First-principles data

Formula	Space group	Theory	Result
Ca2ZnSb2	Cmc2_1, no. 36	r²SCAN+rVV10	gap slope with pressure -173 meV/GPa; calculated gap slope with log volume 6.05 eV; calculated least direct gap slope with log volume 4.94 eV; hydrostatic bulk modulus 35.1 GPa
BaRe2O8·H2O	P-1, no. 2	r2SCAN	gap slope with pressure -73.9 meV/GPa; calculated gap slope with log volume 1.81 eV; hydrostatic bulk modulus 24.5 GPa
Ca6Co3FeO12	C2, no. 5	r²SCAN+U	gap slope with pressure -4.6 meV/GPa; calculated gap slope with log volume 0.67 eV; calculated least direct gap slope with log volume 0.71 eV; log moment slope with log volume 0.06; hydrostatic bulk modulus 144 GPa
NiV3O8	P1, no. 1	r²SCAN+U	gap slope with pressure -30.4 meV/GPa; calculated gap slope with log volume 4.52 eV; calculated least direct gap slope with log volume 3.70 eV; log moment slope with log volume 0.05; hydrostatic bulk modulus 148 GPa